Computed values

Q: What does LAK on r2SCAN geometries give for an In atom (bonded to 5 O; 3.78 Å from the defect) at an O vacancy holding one H (charge +1; as H on metal; the missing O was bonded to 2 In and 1 Ga; nearest metals Ga at 1.8 Å, In at 2.3 Å, In at 2.7 Å, Zn at 3.2 Å and In at 3.5 Å) in low-density amorphous InGaZnO4 (4.75 g/cm³) (remark: such values missed their lab check, which had only other elements; a learned potential made the glass)?
A: The quadrupole coupling constant C_Q of ¹¹⁵In is 191 MHz.